compound & space group & system & functional & remark & surface energy [J/m^2] \\
\hline
VRu3 & P63/mmc & (0001) surface, 4.2 Å film & mBEEF & doubtful: it includes the strain energy of another functional's geometry & 2.3 \\
K$_2$SbBr$_5$ & C2 & (001) surface, 15.7 Å film & HISS & doubtful: it includes the strain energy of another functional's geometry & 0.1 \\
Ga$_5$PSb$_4$ & Imm2 & (100) surface, 8.5 Å film & HSE & doubtful: it includes the strain energy of another functional's geometry & 0.5 \\
MnBiS$_2$Br & C2/m & (100) surface, 6.2 Å film & DFT-LDA & not the ground state; doubtful: it includes the strain energy of another functional's geometry & 0.6 \\